First-principles data

formula & case & method & remark & displacement of Er from the lattice site [Å] \\
\hline
4H-silicon carbide & substitutional Er impurity at the Si site, 4H structure, k site of the Si sublattice, defect charge +1, 2 unpaired spins & r²SCAN & rough, as its electronic state depends on the k-points & 0.19 \\